Simulation summary

[r2SCAN] anatase TiO2 (I41/amd) with Sb at 6.25% of the Ti positions and a dopant density of 1.8 × 10²¹ /cm³, non-SOC calculation, ordered array of neutral impurities, host at its undoped r2SCAN lattice constants (remark: not checked against measurements): E_F − E_C (undoped host with the same number of electrons in jellium) = 0.450 eV
[TASK on r²SCAN geometries] CdTe:Al (F-43m, N_Al = 2.3×10²⁰ cm⁻³, 1.56% of Cd sites), neutral dopants in a periodic supercell, lattice constants fixed at the undoped r2SCAN+rVV10 values, without SOC (remark: not checked against measurements): E_F − E_C (undoped host with the same number of electrons in jellium) = 0.665 eV
[TASK on r²SCAN geometries] BP (F-43m) with Se on 6.25% of the P sites (2.7×10²¹ cm⁻³), periodic array of neutral dopants, at the undoped r2SCAN lattice, no spin-orbit coupling (remark: not checked against measurements): E_F − E_C (undoped host with the same number of electrons in jellium) = 0.500 eV
[LAK on r²SCAN geometries] heavily doped InGaZnO4 (R3m) in which 1.4×10²¹ tantalum atoms per cm³ replace 11.1% of the zinc atoms, non-SOC calculation, crystal with distinct Ga and Zn layers, ordered array of charge-neutral dopants, local symmetry C_s, undoped lattice constants from r2SCAN (remark: not checked against measurements; another form is close in energy, and other methods may prefer it): penetration of the Fermi level into the conduction band = 1.798 eV
[HSE06 on r²SCAN geometries] wz-CdSe (P6_3mc) with 2.78% Br substitution on the Se sublattice, 4.9×10²⁰ cm⁻³, neutral dopants in a periodic supercell, lattice constants fixed at the undoped r2SCAN+rVV10 values, without SOC (remark: not checked against measurements): penetration of the Fermi level into the conduction band = 1.106 eV
[TASK on r²SCAN geometries] InN (P63mc) with S on 2.78% of the N sites (8.9×10²⁰ cm⁻³), periodic array of neutral dopants, at the undoped r2SCAN lattice, no spin-orbit coupling (remark: not checked against measurements): penetration of the Fermi level into the conduction band = 1.519 eV
[TASK on r²SCAN geometries] AlP:Ge (F-43m, N_Ge = 7.6×10²⁰ cm⁻³, 3.12% of Al sites), non-SOC calculation, ordered array of neutral impurities, host at its undoped r2SCAN lattice constants (remark: not checked against measurements; the band is ill-defined, so it's taken as rigid; dopant states pin the Fermi level, so the carrier count is an estimate): penetration of the Fermi level into the conduction band = 0.124 eV